Task: estimate the r2SCAN meta-GGA result for an O atom (bonded to 2 In, 1 Ga and 1 Zn; 3.57 Å from the defect) at an O vacancy holding one H (charge -1; as H on metal; the missing O was bonded to 3 In and 1 Ga; nearest metals Zn at 1.4 Å, In at 1.8 Å, In at 2.3 Å, Ga at 3.0 Å and Ga at 3.5 Å) in InGaZnO₄ in a low-density amorphous state at 5.53 g/cm³ (remark: not checked against measurements; a learned potential made the glass; metals trap two of the electrons, and in HSE06 such forms are almost never as stable as charge +1; includes a lasting rearrangement of the glass; without the cell's charged background, about 0.2 eV higher per unit of positive charge; with the core hole its sign may differ).
Answer: O 1s binding energy shift in the initial-state approximation, relative to the O mean in the pristine film 0.29 eV and ΔE_B(O 1s, initial state) with respect to the same site in the defect-free cell -0.04 eV